Computed values

We ran r2SCAN on scheelite-type silver pertechnetate and found that its net spin moment is 0.00 μB per atom. We ran r2SCAN on Fe3Ir [P-6m2, #187] and found that its net spin moment is 0.00 μB per atom. When TiFeCoGe [F-43m, #216] is calculated with r2SCAN, the net spin moment is 0.00 μB per atom. We ran r2SCAN on Zr3C2Bi [P63/mmc] and found that its net spin moment is 0.00 μB per atom. When CaIn [Pm-3m, #221] is calculated with r2SCAN, the net spin moment is 0.00 μB per atom. When SrMn7O12 [Im-3, #204] is calculated with r2SCAN, the net spin moment is 1.35 μB per atom. When potassium beryllium phosphate (KBePO4) [Pna21, #33] is calculated with r2SCAN, the net spin moment is 0.00 μB per atom. When sodium octafluoroprotactinate(V) (Na3PaF8) [I4/mmm, #139] is calculated with r2SCAN, the net spin moment is 0.00 μB per atom. When Ti4Ni4Si7 [I4/mmm, #139] is calculated with r2SCAN, the net spin moment is 0.00 μB per atom. We ran r²SCAN+rVV10 on CaNi2Al [P63/mmc, #194] and found that its net spin moment is 0.00 μB per atom. We ran rev-vdW-DF2 on P2Cl4 [P21/c] and found that its net spin moment is 0.00 μB per atom. We ran r2SCAN on ThSn [Fm-3m] and found that its net spin moment is 0.00 μB per atom. When CdGa2SiAs4 [I-42m] is calculated with r2SCAN, the net spin moment is 0.00 μB per atom. We ran r2SCAN on K6MgH8 [Fm-3m, #225] and found that its net spin moment is 0.00 μB per atom. We ran r2SCAN on Na2Ca3Al2F14 [I213, #199] and found that its net spin moment is 0.00 μB per atom. When Ti2V4O9 [P-3c1] is calculated with HSE06, the net spin moment is 0.00 μB per atom.